Calculated properties

otherwise H-terminated Si(110), band of the Si-H stretch of SiH bonded to three Si (2 modes per cell) at the reacting site before the step SiH2Cl2(g) → SiH2Cl* + Cl* (at two bonded surface atoms (bare Ge and bare Ge)), A_cell = 1.3 nm² by DFT (PBEsol) (remark: not checked against measurements) → out-of-plane IR intensity per cell 18 km/mol
α-cristobalite SiO2(101) with 4.9 single silanols per nm², band of the skeletal bend at CH bonded to two C (mixed with the C-C stretch of CH bonded to two C; skeletal bend at C bonded to two C and Si; the higher in wavenumber of 2 such; one mode per cell) at the reacting site after the step O-H* + SiPh(OMe)3 → O-SiPh(OMe)2* + MeOH, 1.6 nm² cell by DFT (PBEsol) (remark: not checked against measurements; the product may have lower forms) → out-of-plane IR intensity per cell 0.2 km/mol